According to r2SCAN+rVV10, Pb$_4$SnSe$_3$Te$_2$ (space group R$\bar{3}$m, rhombohedral) (remark: doubtful) has an electron effective mass of 0.14 electron masses.

According to vdW-DF-cx, MgLa$_2$SiSe$_6$ (space group R$\bar{3}$, rhombohedral) has an electron effective mass of 0.47 electron masses.

According to DFT (LDA), Ca2Ti2SnO8 (space group C2/m) (+3% uniaxial strain along [001]) (remark: doubtful) has an electron effective mass of 2.05 electron masses.

At the SG4 level, Pb4Sb6S13 (space group P1) (at 1 GPa) shows an electron effective mass of 0.32 electron masses.

According to DFT-PBEsol, Li2MgZnN2 (space group R3m) has an electron effective mass of 0.19 electron masses.

According to r2SCAN+rVV10, Tl2SnF2Cl4 (space group C2/m) has an electron effective mass of 0.79 electron masses.

At the DFT (r2SCAN) level, CdGa$_4$P$_4$S (space group R3m, rhombohedral) (remark: doubtful) shows an electron effective mass of 0.16 electron masses.

According to r2SCAN+D3(BJ), BaSbSe$_2$F (space group P2$_1$/c, monoclinic) has an electron effective mass of 0.45 electron masses.